[r²SCAN] Ca6S5Se [#12]: harmonic average of the effective mass of holes over crystal directions = 0.510 m_e, maximum phonon frequency at Γ (simulation cell) = 275.9 cm-1
[MACE-MPA-0 (machine-learned potential)] CuHfIr2 [#123]: elastic constant C44 = 133.8 GPa, Poisson's ratio (Voigt–Reuss–Hill average) = 0.298, isotropic aggregate VP = 4.841 km/s, polycrystalline transverse sound velocity = 2.599 km/s, θD^el = 350.0 K
[GGA-PBEsol] CdSeTe2Zn2 [#3], -1.2% [010] uniaxial strain: cell volume per atom = 24.9 Å³/atom
[r²SCAN] NiO3Sn [#161] (remark: not the ground state): formation energy per atom = -1.56 eV atom⁻¹
[GGA-PBEsol] AgHf2LiPd2 [#38]: bulk modulus B = 130 GPa
[PET-OMat-S (machine-learned potential)] AuBaGe2 [#166]: lowest zone-centre optic mode frequency (negative when imaginary) = 76.80 cm-1
[HSE06] rutile SnO2 [P42/mnm], +3% biaxial strain in the (100) plane, other dimensions held: nearest-neighbor distance averaged over all atoms = 2.101 angstrom, shortest O–neighbor distance in the first coordination shell = 2.101 angstrom, distance from oxygen to the furthest atom in its first coordination sphere = 2.102 angstrom
[r²SCAN] Ba2CsIO6 [#146]: calculated energy band gap = 3.07 eV
[GGA-PBEsol] SrCuNiZn2 [Cmcm], on the lattice of SrNiAuZn2: near-Fermi-level density of states (DOS, window half-width ≈ 0.2 eV) = 0.531 states/eV per atom
[GGA-PBEsol] AlBi3Ga3InSb2 [#1]: calculated energy band gap = 0.00 eV
[GGA-PBEsol] Ba3O9PbZr2 [#164]: formation energy per atom = -2.85 eV atom⁻¹
[GGA-PBEsol] AlAuInSc [#47]: near-Fermi-level density of states (DOS, window half-width ≈ 0.2 eV) = 0.432 states/eV per atom, Voigt–Reuss–Hill shear modulus = 51.12 GPa, aggregate Young's modulus Y (VRH) = 131.0 GPa, Poisson's ratio (Voigt–Reuss–Hill average) = 0.281, isotropic aggregate VP = 4.421 km/s, polycrystalline transverse sound velocity = 2.440 km/s
[rVV10] Br5HfIRu [#8]: bulk modulus B = 18 GPa
[r2SCAN+D4] Al2BiLaO6 [#146]: static k value = 53.5
[HSE12s] In3Ni3Rh3ScY2 [#44], +1% equibiaxial strain in (010): calculated energy band gap = 0.00 eV
[HISS] ordered Sn0.5Si0.5O2 [#47] (remark: without LO-TO splitting): ω_max(Γ) = 982 cm-1